Computed values

Crystal  Symmetry  Case  Method  Remark  Result
β-Si3N4  -  Mg incorporated on the Si sublattice (Mg_Si), net spin moment: 1 μB for charge -1, 0 μB for charge -2  HISS  -  mass-weighted displacement ΔQ between the charge states (-1/-2) 1.10 amu^½ Å; largest displacement of an atom between the charge states (-1/-2) 0.10 Å
monoclinic HfO2  P21/c  Bi on Hf's site, net spin 0 μB at charge +1 and 1 μB at charge 0  DD-r2SCAN  one charge is never the lowest (negative U)  mass-weighted displacement ΔQ between the charge states (+1/0) 1.62 amu^½ Å; largest displacement of an atom between the charge states (+1/0) 0.14 Å
4H-SiC  P6_3mc, No. 186  Pt interstitial (Pt_i), net spin moment: 0 μB for charge 0, 1 μB for charge -1  HISS  -  mass-weighted displacement ΔQ between the charge states (0/-1) 3.00 amu^½ Å; largest displacement of an atom between the charge states (0/-1) 0.34 Å
low quartz (SiO2)  -  Re incorporated on the Si sublattice (Re_Si), total spin moment of 1 μB in the 0 charge state and 2 μB in the -1 charge state, with a metastable structure in the -1 charge state  hybrid DFT (HSE06)  -  mass-weighted displacement ΔQ between the charge states (0/-1) 3.06 amu^½ Å; largest displacement of an atom between the charge states (0/-1) 0.33 Å
diamond cubic Si  Fd-3m  Au on Si's site next to interstitial F, net spin 1 μB at charge +1 and 2 μB at charge 0  hybrid DFT (HSE06)  it has rearranged away from the named sites; the spin is unsure  mass-weighted displacement ΔQ between the charge states (+1/0) 2.23 amu^½ Å; largest displacement of an atom between the charge states (+1/0) 0.13 Å
InGaZnO4  P2/m  P on O's site, with its cations ordered, on the O site with 2 Ga + 2 Zn neighbours at a mean 2.03 Å, net spin 0 μB at charge +1 and 1 μB at charge 0, in a metastable form at charge +1  hybrid DFT (HSE06)  one charge is never the lowest (negative U)  mass-weighted displacement ΔQ between the charge states (+1/0) 8.37 amu^½ Å; largest displacement of an atom between the charge states (+1/0) 0.66 Å
wurtzite GaN  P6_3mc, No. 186  Ge incorporated on the N sublattice (Ge_N), total spin moment of 3 μB in the +2 charge state and 2 μB in the +1 charge state, with a metastable structure in the +1 charge state  hybrid DFT (HSE06)  -  mass-weighted displacement ΔQ between the charge states (+2/+1) 1.79 amu^½ Å; largest displacement of an atom between the charge states (+2/+1) 0.10 Å